Calculated properties

At the HSE level, Cs4V2S7 (C2/m, #12) shows a calculated bandgap of 2.05 eV. According to r²SCAN, Hf4ZrIn (C2/m, #12) has an average Hf Bader charge of 0.16 e, an average Zr Bader charge of 0.49 e and an average In Bader charge of -1.13 e. At the r²SCAN+rVV10 level, InSnSb (Cm, #8) shows a calculated bandgap of 0.00 eV. According to r²SCAN+rVV10 shifted to the HSE06 gap, La2I5 (P2_1/m, #11) has a n∞ of 2.55, an electronic contribution to the dielectric constant of 6.52, a 589 nm refractive index of 2.31, an optical birefringence (λ → ∞) of 0.333, a Δn(589 nm) of 0.190 and a lowest photon energy with direct absorption coefficient α_dir ≥ 1 μm⁻¹ of 0.88 eV.